Computed values

OH-terminated α-cristobalite SiO2(101), 4.9 single SiOH/nm², reaction O-SiPh(OMe)2* + H2O → O-SiPh(OH)(OMe)* + MeOH (co-reactant's ligand exchange; following O-H* + SiPh(OMe)3 → O-SiPh(OMe)2* + MeOH; the grafted Si is bonded to one O of the surface), lateral cell area of 1.63 nm²
functional: r²SCAN+rVV10
lower bound on the imaginary frequency of the transition state: 509 cm^-1